N<sub>4</sub>PuSr<sub>2</sub>U (P2/m) / HSE06 hybrid DFT / theoretical lowest direct bandgap 0.33 eV
Br<sub>6</sub>IK<sub>2</sub>Na (P-1) / r²SCAN+rVV10 / theoretical lowest direct bandgap 1.96 eV / theoretical band gap including spin-orbit coupling 1.77 eV